Calculated properties

| formula | symmetry | case | method | remark | result |
|---|---|---|---|---|---|
| HfPt4Se9Te | P3m1 | neutral Pt vacancy (site 2 of 4), 45-atom cell | r2SCAN+D3(BJ) | - | density of states within about 0.4 eV of the Fermi energy 0.276 states/eV per atom |
| Mg₃Rh₃In | R3̄m | neutral interstitial indium, 28-atom cell | SCAN+rVV10 | - | density of states within about 0.4 eV of the Fermi energy 0.258 states/eV per atom |
| MnPd9Ni2 | P4/mmm | neutral Mn-on-Ni antisite, 48-atom cell | DFT (PBEsol) | - | density of states within about 0.4 eV of the Fermi energy 1.327 states/eV per atom; spin polarization near the Fermi level -20.84 %; total spin magnetic moment of the cell 33.89 μ_B; largest atomic spin magnetic moment 3.905 μ_B |
| TaNb₁₂Sb₃ | Pmmm | neutral antisite antimony on the niobium sublattice (site 2 of 5), 32-atom cell | DFT (r2SCAN) | doubtful: the average over energy may be far from the value at the Fermi level itself, and can even change the other way | density of states within about 0.4 eV of the Fermi energy 0.673 states/eV per atom |
| 1T-niobium ditelluride | - | lead-on-niobium substitution, 11.1% Pb | r2SCAN+D3(BJ) | doubtful: the cells may differ in a second way, such as a distortion that only some of them made, so their differences needn't come from the stated change | density of states within about 0.4 eV of the Fermi energy 0.481 states/eV per atom |
| BaPtZn | P6₃/mmc | neutral missing zinc atom, 24-atom cell | hybrid DFT (HSE06) | doubtful | density of states within about 0.4 eV of the Fermi energy 0.348 states/eV per atom |
| LaNi4Zn8 | C2/m | Cu substituting for Zn (10-fold site), 1 in 16 | r2SCAN+SOC | - | density of states within about 0.4 eV of the Fermi energy 0.527 states/eV per atom |
| Ti₂Ni₃Si₄ | P2₁/c | hafnium-on-titanium substitution, 1 in 8 | hybrid DFT (HSE06) | - | density of states within about 0.4 eV of the Fermi energy 0.310 states/eV per atom |
| Ta₂NbWCo₈ | P3m1 | - | hybrid DFT (HSE06) | - | density of states within about 0.4 eV of the Fermi energy 0.513 states/eV per atom; spin polarization near the Fermi level -7.38 %; largest atomic spin magnetic moment 2.177 μ_B |
| TiSnSe₄ | C2/m | - | DFT (LDA) | - | density of states within about 0.4 eV of the Fermi energy 0.446 states/eV per atom |
| Hf₅Co₂Pt | Fmmm | - | HSE12s | - | density of states within about 0.4 eV of the Fermi energy 0.804 states/eV per atom |
| BaPtAl₆ | P4/mmm | neutral antisite platinum on the aluminum sublattice (5-fold site), 32-atom cell | MS1 | - | density of states within about 0.4 eV of the Fermi energy 0.334 states/eV per atom |
| Ca₂Cu₄Zn₃Al | P4̄m2 | neutral antisite copper on the zinc sublattice (5-fold site), 30-atom cell | hybrid DFT (HSE06) | - | density of states within about 0.4 eV of the Fermi energy 0.352 states/eV per atom |
| WMoGe2Si2 | Amm2 | - | DFT (r2SCAN) | - | density of states within about 0.4 eV of the Fermi energy 0.145 states/eV per atom |
| ScHfMo₄ | F4̄3m | tungsten-on-molybdenum substitution, 1 in 16 | BEEF-vdW | - | density of states within about 0.4 eV of the Fermi energy 0.847 states/eV per atom |
| SrPd₂Zn | C2/m | - | r2SCAN+SOC | - | density of states within about 0.4 eV of the Fermi energy 0.327 states/eV per atom |
| IrSn | P3̄m1 | - | optB88-vdW | - | density of states within about 0.4 eV of the Fermi energy 0.427 states/eV per atom |
| LaYMn₄Si₄ | P4/mmm | zinc-on-manganese substitution, 1 in 12 | hybrid DFT (HSE06) | - | density of states within about 0.4 eV of the Fermi energy 0.275 states/eV per atom; spin polarization near the Fermi level -32.97 %; total spin magnetic moment of the cell 43.78 μ_B; largest atomic spin magnetic moment 4.139 μ_B |
| NiZnAl₄ | Fddd | tin-on-aluminum substitution, 1 in 16 | HISS | - | density of states within about 0.4 eV of the Fermi energy 0.226 states/eV per atom |
| Ti₃AlC | Pm3̄m | gallium-on-aluminum substitution, 1 in 8 | hybrid DFT (HSE06) | - | density of states within about 0.4 eV of the Fermi energy 0.446 states/eV per atom |
| Mg₃Co₄Si₄ | I4̄3m | - | hybrid DFT (HSE06) | - | density of states within about 0.4 eV of the Fermi energy 0.293 states/eV per atom |
| PtPbAsO₆ | P312 | neutral lithium interstitial defect, 27-atom cell | optB88-vdW | - | density of states within about 0.4 eV of the Fermi energy 0.298 states/eV per atom |
| PdNiGe | P4/nmm | lead-on-nickel substitution, 1 in 8 | OFR2 | - | density of states within about 0.4 eV of the Fermi energy 0.466 states/eV per atom |
| ordered Sn₀.₅Ge₀.₅ | R3m | neutral missing tin atom (site 4 of 7), 42-atom cell | HISS | - | density of states within about 0.4 eV of the Fermi energy 0.155 states/eV per atom |
| ScHfN2 | R-3m | neutral Sc vacancy, 28-atom cell | DFT (PBEsol) | - | density of states within about 0.4 eV of the Fermi energy 0.194 states/eV per atom |
| Au₄InSb₃ | Cm | - | TM | - | density of states within about 0.4 eV of the Fermi energy 0.401 states/eV per atom |
| Pd₃As | P1 | - | DFT (r2SCAN) | - | density of states within about 0.4 eV of the Fermi energy 0.410 states/eV per atom |
| YbCu₄Al₈ | Immm | neutral antisite copper on the aluminum sublattice (10-fold site), 26-atom cell | SCAN+rVV10 | - | density of states within about 0.4 eV of the Fermi energy 0.232 states/eV per atom |
| Zn₄Cd₃InGa₄ | I4mm | - | DFT (LDA) | - | density of states within about 0.4 eV of the Fermi energy 0.354 states/eV per atom |
| Pd2AuAgSn4 | P-3m1 | neutral Au vacancy, 32-atom cell | BEEF-vdW | - | density of states within about 0.4 eV of the Fermi energy 0.438 states/eV per atom |
| LaY₂Fe₉ | R3̄m | neutral missing iron atom (site 1 of 3), 36-atom cell | hybrid DFT (HSE06) | - | density of states within about 0.4 eV of the Fermi energy 0.549 states/eV per atom; spin polarization near the Fermi level -48.53 %; total spin magnetic moment of the cell 58.63 μ_B; largest atomic spin magnetic moment 2.905 μ_B |
| YScRhPt | P4mm | neutral Pt-on-Rh antisite, 32-atom cell | hybrid DFT (HSE06) | - | density of states within about 0.4 eV of the Fermi energy 0.453 states/eV per atom |